Computed values

Formula  Symmetry  System  Functional  Result
Pt₃SnTe₈  P3̄m1, trigonal  (0001) plane strained biaxially by +2%, remaining dimensions unchanged  SG4  density of electronic states g(E) within roughly 0.4 eV on either side of the Fermi level 0.412 states/eV per atom
Ni₇Fe₂Mn₅  P4/mmm, tetragonal  (001)-plane biaxial strain: +3.6%  GGA-PBEsol  strain perpendicular to the (001) plane -3.252 %